Calculated properties

Ge2 Mn1 Te4 (space group R-3m) by r2SCAN+rVV10 → shear modulus 19.5 GPa, Young's modulus 49.3 GPa, Poisson ratio 0.27, density 6.22 g/cm³, hydrostatic bulk modulus 32.9 GPa, universal anisotropy index 1.2
ordered TlTe0.5S1.5 (space group Pnma) by r2SCAN+rVV10 → shear modulus 9.4 GPa, Young's modulus 24.8 GPa, Poisson ratio 0.32, density 6.44 g/cm³, hydrostatic bulk modulus 22.0 GPa, universal anisotropy index 3.3
Ba1 La1 O6 Sr1 W1 (space group P-1) by r2SCAN+U → electrons per atom (filled shells, W 5d) 3.2, band centre from the valence band top (filled shells, W 5d) -5.15 eV, electrons per atom (filled shells, O 2p) 5.0, band centre from the valence band top (filled shells, O 2p) -3.94 eV
Ag3SnF7 (space group Cm) by r²SCAN → mean Bader basin volume (Ag) 19.0 Å³, mean Bader basin volume (Sn) 9.0 Å³, mean Bader basin volume (F) 13.0 Å³